According to PBE, Hf3NbO8 (#115) (+2% isotropic strain within the (001) plane) (remark: doubtful) has an energy relative to the unstrained cell of 15.25 meV/atom.
At the GFN1-xTB (tight binding) level, 2H-WSe2 (P63/mmc) (+1.2% biaxial strain in the (0001) plane) shows an energy relative to the unstrained cell of 3.376 meV/atom and a mean in-plane stress, positive in tension of 2.343 GPa.
According to PET-MAD-S 1.6 (machine-learned potential), ordered W0.8Mo0.2 (#69) ((100) plane strained biaxially by -1.5%, remaining dimensions unchanged) has an energy relative to the unstrained cell of 12.11 meV/atom and a mean in-plane stress, positive in tension of -8.371 GPa.
At the PET-OMat-S+D3(BJ) (machine-learned potential) level, YScO3 (P63/mmc) (+3% biaxial strain in the (0001) plane) shows an energy relative to the unstrained cell of 19.35 meV/atom and a mean in-plane stress, positive in tension of 7.236 GPa.
According to PBEsol, InPS4 (#82) (+1.5% isotropic strain within the (100) plane) has an energy relative to the unstrained cell of 1.456 meV/atom and a mean in-plane stress, positive in tension of 0.636 GPa.
At the MACE-MPA-0 (machine-learned potential) level, W2RuFe3 (Ama2) (-1% biaxial strain in the (010) plane) shows an energy relative to the unstrained cell of 3.431 meV/atom and a mean in-plane stress, positive in tension of -4.392 GPa.
According to PBE, ordered Hf0.5Ti0.5O2 (#31) (shear strain of +2.25% between the [001] and [010] directions) has an energy relative to the unstrained cell of 0.512 meV/atom and a shear stress of 0.371 GPa.
According to PBE, HfSn3O8 (#65) (-1.5% isotropic strain within the (001) plane) has an energy relative to the unstrained cell of 5.628 meV/atom and a mean in-plane stress, positive in tension of -4.527 GPa.
At the MACE-MPA-0 (machine-learned potential) level, ScCu4In3O8 (#12) (-1.6% isotropic strain within the (001) plane) shows an energy relative to the unstrained cell of 4.447 meV/atom and a mean in-plane stress, positive in tension of -3.170 GPa.
At the SevenNet-0 (machine-learned potential) level, tetragonal TiRh (+2.4% isotropic strain within the (001) plane) shows an energy relative to the unstrained cell of 1.945 meV/atom and a mean in-plane stress, positive in tension of 0.846 GPa.
According to MACE-MPA-0+D3(BJ) (machine-learned potential), tetragonal bismuth oxybromide (+1.6% isotropic strain within the (001) plane) has an energy relative to the unstrained cell of 4.745 meV/atom and a mean in-plane stress, positive in tension of 2.277 GPa.
At the PBE level, ordered Sn0.5Ge0.25Si0.25 (#25) (-2% isotropic strain within the (001) plane) shows an energy relative to the unstrained cell of 6.665 meV/atom and a mean in-plane stress, positive in tension of -1.864 GPa.
At the PET-OMAD-S (machine-learned potential) level, ordered Mg0.75Zn0.25O (#221) (shear strain of +1.2% between the [001] and [110] directions) shows an energy relative to the unstrained cell of 0.577 meV/atom and a shear stress of 1.628 GPa.
At the SevenNet-0 (machine-learned potential) level, TaSbO5 (#6) (+0.8% isotropic strain within the (100) plane) (remark: doubtful) shows an energy relative to the unstrained cell of 2.014 meV/atom and a mean in-plane stress, positive in tension of 2.860 GPa.
At the PET-OMat-S (machine-learned potential) level, ordered Ga0.5Al0.5Bi (#156) (under uniaxial strain of -4.5% in the [0001] direction) shows an energy relative to the unstrained cell of 14.19 meV/atom and a uniaxial stress, positive in tension of -2.942 GPa.
At the PBE level, a 2D slab of NbWReS6 (uniaxially strained in-plane by -1%, normal to a shortest lattice vector) shows an energy relative to the unstrained cell of 1.241 meV/atom and a uniaxial stress, positive in tension of -1.316 N/m.
According to bond-order (force field), Cd6Se5Te (#146) (under uniaxial strain of +3% in the [0001] direction) has an energy relative to the unstrained cell of 4.678 meV/atom and a uniaxial stress, positive in tension of 1.853 GPa.
According to rigid-ion Morse (force field), ordered Mg0.4Zn0.6O (#160) ((11-20) plane strained biaxially by -2.25%, remaining dimensions unchanged) has an energy relative to the unstrained cell of 12.23 meV/atom and a mean in-plane stress, positive in tension of -7.719 GPa.
According to LDA, a 2D slab of GeBiSbS4 (+3.2% in-plane biaxial strain) has an energy relative to the unstrained cell of 13.10 meV/atom and a mean in-plane stress, positive in tension of 3.727 N/m.
According to PBEsol, hcp Ag (P63/mmc) (+1.2% biaxial strain in the (10-10) plane) (remark: doubtful) has an energy relative to the unstrained cell of 2.442 meV/atom.
According to PBE+D3, BC2N (#25) (under uniaxial strain of +4.5% in the [010] direction) has an energy relative to the unstrained cell of 29.15 meV/atom and a uniaxial stress, positive in tension of 34.06 GPa.
At the SevenNet-0 (machine-learned potential) level, tetragonal lead titanate (uniaxially strained by -2.25% along [001], zero transverse strain) shows an energy relative to the unstrained cell of 0.777 meV/atom and a uniaxial stress, positive in tension of -0.753 GPa.
According to PBEsol, YScSi2O7 (C2) (+3.6% biaxial strain in the (001) plane) has an energy relative to the unstrained cell of 20.64 meV/atom and a mean in-plane stress, positive in tension of 7.426 GPa.
At the Stillinger-Weber (force field) level, Cd2HgS3 (#44) (-1.5% isotropic strain within the (001) plane) shows an energy relative to the unstrained cell of 3.849 meV/atom and a mean in-plane stress, positive in tension of -1.676 GPa.
According to r2SCAN, HfZrO4 (Pc) (+0.5% biaxial strain in the (010) plane) has an energy relative to the unstrained cell of 0.457 meV/atom and a mean in-plane stress, positive in tension of 1.263 GPa.
At the PBEsol level, LuBa2Cu3O6 (#123) (-1.6% isotropic strain within the (001) plane) shows an energy relative to the unstrained cell of 6.937 meV/atom and a mean in-plane stress, positive in tension of -5.133 GPa.
At the PET-OMat-S (machine-learned potential) level, Hf4Al2CN (P-3m1) (-1.6% biaxial strain in the (0001) plane) shows an energy relative to the unstrained cell of 7.350 meV/atom and a mean in-plane stress, positive in tension of -4.718 GPa.
At the PBE+SOC level, β-tin telluride (-1% isotropic strain within the (110) plane) shows an energy relative to the unstrained cell of 1.765 meV/atom and a mean in-plane stress, positive in tension of -0.872 GPa.
At the PET-OMat-S (machine-learned potential) level, Fe3CoB4 (#6) (under uniaxial strain of +2% in the [001] direction) shows an energy relative to the unstrained cell of 2.369 meV/atom and a uniaxial stress, positive in tension of 4.819 GPa.
At the SevenNet-l3i5 (machine-learned potential) level, ordered Si0.125Ge0.875 (#215) (-1.5% isotropic strain within the (001) plane) shows an energy relative to the unstrained cell of 3.512 meV/atom and a mean in-plane stress, positive in tension of -1.630 GPa.
According to PBEsol, In2AlGaO6 (#8) (-3% isotropic strain within the (100) plane) has an energy relative to the unstrained cell of 17.83 meV/atom and a mean in-plane stress, positive in tension of -7.725 GPa.
According to LDA, Mg2ZnO3 (#164) (+1% isotropic strain within the (0001) plane) has an energy relative to the unstrained cell of 2.066 meV/atom and a mean in-plane stress, positive in tension of 3.845 GPa.